Simulation summary

| formula | symmetry | case | functional | remark | Em in the (010) plane (w/o ZPE) [eV] | migration energy Em within the (010) plane including r2SCAN ZPE [eV] |
|---|---|---|---|---|---|---|
| TiSi2 | #63 | O_i diffusion | r2SCAN+rVV10 on rescaled r2SCAN geometries | not checked against measurements; reaching this path from the most stable site may cost more | 0.76 | 0.74 |